DFT results

HSE06 predicts that Cs3Pm2ErTe6 in C2/m, monoclinic (remark: 4f levels left out) has a calculated smallest valence-to-conduction band separation at the same k-point of 2.47 eV, a calculated band gap including spin-orbit coupling of 1.59 eV and a calculated smallest same-k valence-to-conduction gap with SOC of 2.35 eV.